First-principles data

Formula & Case & Functional & Remark & out-of-plane IR intensity per cell [km/mol] \\
\hline
(2×1)-reconstructed Si(100) surface with each dimer atom capped by a single H & band of the C-O stretch of O bonded to C and Ir (mixed with the antisymmetric deformation of CH3 bonded to C; C-C stretch of CH bonded to two C; the lower in wavenumber of 2 such; one mode per cell) at the reacting site after the step Si-H* + Ir(acac)3 → Si-Ir(acac)2* + Hacac, slab model with a cell area of 1.2 nm² & GGA-PBEsol & not checked against measurements; the product may have lower forms & 0.8 \\
α-cristobalite SiO2(101) with 4.9 single silanols per nm² & band of the umbrella of CH3 bonded to N (4 modes per cell) at the reacting site after the step Hf-O-H* + SiH(NMe2)3 → Hf-O-SiH(NMe2)2* + HNMe2 (earlier: HfCl4 binds at O-H and loses Cl as HCl, then H2O replaces the grafted group's Cl with OH, releasing HCl (three times)), 1.6 nm² cell & GGA-PBEsol & not checked against measurements; the product may have lower forms & 3.8 \\